rVV10 predicts that MgCdZn4O5Cl [P1] (close pair) has a computed largest gap near EF of 0.650 eV and a computed gap between the highest occupied and lowest unoccupied levels of 0.000 eV.
PBE gives ScAl3N4 [Pm-3m] a θD from elastic constants of 1048 K.